Calculations on monoclinic CaGe4O9 (No. 5) (+1% biaxial strain in (010), no Poisson relaxation) with HSE06 yield a calculated lowest direct bandgap of 5.037 eV. With PET-OMat-S (machine-learned potential), we obtain for hexagonal CuSnO2 (No. 194) a lowest zone-center optical phonon frequency (negative if imaginary) of -51.36 cm^-1. Calculations on trigonal CaBi2O6 (No. 162) (in the unit cell of SrBi2O6) with HSE06 yield a calculated lowest direct bandgap of 2.721 eV. Calculations on tetragonal WCo3In2 (No. 123) with PET-OMat-S (machine-learned potential) yield a formation energy of 0.14 eV/atom. Calculations on orthorhombic Zr2TaNbGe2 (No. 71) (under biaxial strain of -3% in the (001) plane) with r2SCAN yield a N(E) within ~0.2 eV of EF of 0.415 states/eV per atom, a strain-induced change in total energy of 37.45 meV per atom and an average in-plane stress (tensile positive) of -11.40 GPa. Calculations on tetragonal GaBP2 (No. 115) with optPBE-vdW yield a formation energy of -0.21 eV/atom. With r2SCAN, we obtain for orthorhombic Sr2Ga3Ge (No. 25) a mass per unit volume of 5.021 g/cm3, an average nearest-neighbor distance of 2.777 Å, an a-axis lattice constant of 4.295 Å, a b-axis length of 4.748 Å, a unit-cell parameter c of 7.412 Å and a mean distance d_avg of the 3 nearest atoms from the Ga site of 2.467 Å. With PBEsol, we obtain for orthorhombic Sc4GaN5 (No. 71) a bulk modulus B of 213 GPa. With AFQMC, we obtain for orthorhombic GeSi5 (No. 44) a cohesive energy Ec of 4.635 eV/atom. With HSE12s, we obtain for monoclinic IrAg2In3 (No. 10) a N(E) within ~0.2 eV of EF of 0.310 states/eV per atom. Calculations on PN2Cl5 (P1) with r2SCAN+D3(BJ) (remark: doubtful) yield a hole eff. mass (directional harmonic avg.) of 5.493 m0. Calculations on orthorhombic Ti6NbV2Zn3 (No. 65) with AM05 yield a N(E) within ~0.4 eV of EF of 1.329 states/eV per atom. Calculations on cubic NbRhGe (No. 216) with rSCAN yield a calculated lowest direct bandgap of 1.240 eV. With PET-MAD-S 1.6+D3(BJ) (machine-learned potential), we obtain for AgInCl4 (I-4) a Hill shear modulus of 3.40 GPa, a modulus of elasticity (Hill average) of 9.32 GPa, a C11 of 14.95 GPa, a C12 of 10.30 GPa, a C13 of 10.96 GPa and a C33 of 15.04 GPa. Calculations on 2H-AlN (-2.4% biaxial strain in (11-20), no Poisson relaxation) with r2SCAN yield an average nearest-neighbor distance of 1.854 Å, a shortest Al nearest-neighbour distance of 1.854 Å and a longest Al–neighbour distance in the first coordination sphere of 1.867 Å. Calculations on orthorhombic InGaAl2P4 (No. 25) with r2SCAN (remark: without LO-TO splitting) yield a highest Γ-point phonon frequency of 435 cm^-1.